cobalt hafnium silicide (Co2HfSi2) (#139), +2.4% biaxial strain in the (001) plane, other dimensions held by DFT-PBEsol (remark: doubtful) => energy relative to the unstrained cell 20.40 meV/atom
indium gallium nitride (InGaN2) (#8) by DFT-PBEsol => shortest distance from N to its first shell of neighbours 1.929 Å, longest distance from N to its first shell of neighbours 2.182 Å